formula	space group	theory	remark	result
C₄H₄N₄O	#14	r2SCAN+rVV10	-	mean Bader basin volume V_Bader of C 8.6 Å^3; mean Bader basin volume V_Bader of H 5.1 Å^3; mean Bader basin volume V_Bader of O 16.3 Å^3; mean Bader basin volume V_Bader of N 15.9 Å^3
Ba₅Mg₄Zn₄	#87	r2SCAN	-	heat of formation -0.1 eV/atom
La₃Mg₂Ni₄	#12	r2SCAN	-	stiffness matrix element C11 81.4 GPa; stiffness matrix element C12 61.4 GPa; stiffness matrix element C13 36.7 GPa; stiffness matrix element C22 81.0 GPa; stiffness matrix element C23 60.6 GPa; stiffness matrix element C33 67.4 GPa
Pb₃(AsO₄)₂	#14	r2SCAN shifted to the HSE06 gap	-	direct-transition absorption onset at α = 1 × 10⁴ cm⁻¹ 4.76 eV; calculated offset of the absorption onset above the band gap 0.04 eV; direct-transition absorption onset at α = 10 × 10⁴ cm⁻¹ 4.84 eV; α_direct at λ = 589 nm 0.00 per μm; ideal solar cell efficiency for a 0.5 μm thick absorber with direct absorption only 0.0 %
HfZrAl4	F-43m	r2SCAN	metallic, and in good metals electrons carry most of the heat	κel at 300 K from the Wiedemann–Franz relation 24 W/m-K; bulk/shear modulus ratio 1.18; vl 6.64 km s⁻¹; S-wave velocity VS 4.19 km s⁻¹; mean sound speed 4.61 km s⁻¹; Debye temperature (ΘD) 530 K; minimal lattice thermal conductivity (k_min) 1.2 W/m-K
Sc₅Pd₄Au	#123	r2SCAN	-	bare plasma frequency ωpl 6.00 eV; root mean square (RMS) electron velocity on the Fermi surface 6.27 ×10⁵ m/s; ρλ 8.85 ×10⁻¹⁶ Ω m²; minimum plasma frequency 5.69 eV; max. plasma freq. 6.16 eV; figure of merit ρλ along the optimal transport axis 8.46 ×10⁻¹⁶ Ω m²
Ca10VO4(PO4)5F2	Pm	r2SCAN	-	energy separation between the two highest valence bands 0.02 eV
BaPdAg₂In	#44	r2SCAN	-	maximum ρλ over the transport axes 20.7 ×10⁻¹⁶ Ω m²
Nb12RuIn3	Pmmm	r2SCAN	-	absorptive part of the interband relative permittivity at 3 eV 17; absorptive part of the interband relative permittivity at 5 eV 10
MnNb3Se6	P6322	r2SCAN + SOC	-	orbital moment per Mn atom (M ∥ c) 0.008 μ_B; m_orb(Mn) for M ∥ a 0.017 μ_B
V₂Co₉Zn	#123	r2SCAN	-	abs. cross section per particle volume (small sphere in water, 400–700 nm) 8.9 μm²/μm³; abs. cross section per particle volume (small sphere in water, 700–1350 nm) 2.8 μm²/μm³
Mg₄MnS₅	#12	r2SCAN	-	Vzz at the Mn nucleus 0.033 ×10²¹ V/m²; electric field gradient asymmetry η at the manganese nucleus 0.58; absolute value of the nuclear quadrupole coupling constant of manganese 0.262 MHz; highest-frequency Mn NQR line 0.074 MHz
Ba2Au5Sn3	Ibam	r2SCAN	-	heat of formation -0.6 eV/atom
TiMnGa	#194	r2SCAN	-	titanium 3d occupation number per atom 2.9; centroid of the occupied Ti 3d PDOS (EF = 0) -1.56 eV; manganese 3d occupation number per atom 5.6; centroid of the occupied Mn 3d PDOS (EF = 0) -2.74 eV; gallium 4s occupation number per atom 1.3; centroid of the occupied Ga 4s PDOS (EF = 0) -7.01 eV
V2MnFe	P4/mmm	r2SCAN	-	mean atoms-in-molecules (AIM) charge on V 0.68 e; mean atoms-in-molecules (AIM) charge on Mn -0.55 e; mean atoms-in-molecules (AIM) charge on Fe -0.81 e
Sr₂BiRhO₆	#12	r2SCAN	-	stiffness matrix element C46 -8.9 GPa